{"compound": "Ti4PdPt3Sn3Si", "space_group": "R3m", "method": "rVV10", "hole effective mass (harmonic mean over directions) [m_0]": 0.785}
{"compound": "ZrSn2GeSi2N8", "space_group": "Pm, No. 6", "method": "DFT (LDA)", "remark": "doubtful", "hole effective mass (harmonic mean over directions) [m_0]": 8.548}
{"compound": "yttrium niobate", "space_group": "P2/c, No. 13", "method": "DFT-PBEsol", "hole effective mass (harmonic mean over directions) [m_0]": 1.716, "GH [GPa]": 70.19, "Hill Young's modulus EH [GPa]": 183.9, "νH": 0.310, "vL (polycrystal) [km/s]": 6.707}
{"compound": "WMo3Te4SSe3", "space_group": "Pm, No. 6", "method": "r²SCAN+rVV10", "hole effective mass (harmonic mean over directions) [m_0]": 1.325, "enthalpy of mixing ΔH_mix from the Pm end members WMo3S5Se3 and WMo3Te5Se3 [meV per atom]": 9.137}
{"compound": "GeTiO3", "space_group": "R-3, No. 148", "system": "freestanding sheet, 2 layers thick", "method": "GLLB-SC", "hole effective mass (harmonic mean over directions) [m_0]": 0.754}
{"compound": "GdYBr6", "space_group": "C2, No. 5", "method": "PBE+D3(BJ)", "hole effective mass (harmonic mean over directions) [m_0]": 1.010, "maximum spin magnetic moment on a single atom [μ_B]": 6.765}
{"compound": "InGa2AlP4", "space_group": "Amm2, No. 38", "method": "DFT-PBEsol", "hole effective mass (harmonic mean over directions) [m_0]": 0.230, "highest phonon frequency at q = 0 for the cell used in the calculation [cm-1]": 413.3, "enthalpy of mixing ΔH_mix from the Amm2 end members In3AlP4 and Ga3AlP4 [meV per atom]": 17.85}
{"compound": "yttrium orthoaluminate", "space_group": "R32, No. 155", "method": "DFT-PBEsol", "remark": "doubtful", "hole effective mass (harmonic mean over directions) [m_0]": 1.680}
{"compound": "ZnCdCu2F8", "space_group": "I422, No. 97", "method": "DFT-PBE", "remark": "doubtful", "hole effective mass (harmonic mean over directions) [m_0]": 1.945}
{"compound": "SbAsO5", "space_group": "C2/c, No. 15", "method": "DFT (LDA)", "remark": "doubtful", "hole effective mass (harmonic mean over directions) [m_0]": 2.322}
{"compound": "BaSrO2", "space_group": "P4/mmm", "method": "PBE+D3(BJ)", "hole effective mass (harmonic mean over directions) [m_0]": 0.898}
{"compound": "γ-germanium nitride", "space_group": "Fd-3m, No. 227", "method": "DFT-r2SCAN", "remark": "doubtful", "hole effective mass (harmonic mean over directions) [m_0]": 0.915}
{"compound": "Cd4ZnS5", "space_group": "Cm, No. 8", "method": "DFT-PBEsol", "hole effective mass (harmonic mean over directions) [m_0]": 0.310}
{"compound": "In3AlTe4", "space_group": "Cmcm, No. 63", "method": "DFT (LDA)", "remark": "doubtful: the gap is so narrow that the bands may be inverted", "hole effective mass (harmonic mean over directions) [m_0]": 0.364}
{"compound": "Sn3S2Se4", "space_group": "C2/m", "method": "DFT-PBE", "remark": "doubtful", "hole effective mass (harmonic mean over directions) [m_0]": 2.306}
{"compound": "SnSiO4", "space_group": "C2", "method": "DFT-PBE", "remark": "doubtful", "hole effective mass (harmonic mean over directions) [m_0]": 3.125}